Calculated properties

formula	space group	case	method	remark	formation energy per atom [eV/atom]	measured
BiSbI6	-	sheet	PET-OMat-S (machine-learned potential)	-	-0.6	-
NbSbCl	R3m, No. 160	-	PBE+D2	doubtful: it includes the strain energy of another functional's geometry	-0.5	-
SiTe2 (silicon ditelluride)	-	sheet	PBE	-	0.1	-
W2SiGe	Pmmm, No. 47	-	PBE	-	0.4	-
ZrScInC	P-6m2	-	r2SCAN	-	-0.8	-
beryllium cadmium oxide BeCd3O4	P3m1, No. 156	-	LDA	doubtful: it includes the strain energy of another functional's geometry	-1.6	-
cobalt palladium silicide CoPdSi2	P4/mmm, No. 123	-	r2SCAN	doubtful: it includes the strain energy of another functional's geometry	-0.2	-
Mg6S3Se2Te	Cm, No. 8	-	PET-OMAD-S (machine-learned potential)	-	-1.2	-
intermetallic Sr5Bi3	P63/mcm, No. 193	-	PBEsol	-	-0.9	-
intermetallic Ti4Ga3Al	Pmmm, No. 47	-	PBEsol	-	-0.5	-
Sn4SSeTe2	P2/m, No. 10	-	MACE-MPA-0 (machine-learned potential)	-	-0.4	-
strontium zirconium tin oxide Sr2ZrSnO6	P4/mmm, No. 123	-	PBE	-	-2.7	-
LaSi (lanthanum monosilicide)	Cmcm, No. 63	-	PET-OMat-S (machine-learned potential)	-	-0.7	LaSi (Pnma): formation enthalpy = -130 kJ/mol (298 K)
SnSi3C2Ge2	Amm2, No. 38	-	MS2	doubtful: it includes the strain energy of another functional's geometry	0.4	-
magnesium tin oxide MgSnO2	P4mm, No. 99	-	revTPSS	doubtful: it includes the strain energy of another functional's geometry	-1.8	-
Ti2HfCN2	I4mm	-	PET-MAD-S 1.6 (machine-learned potential)	-	-1.7	-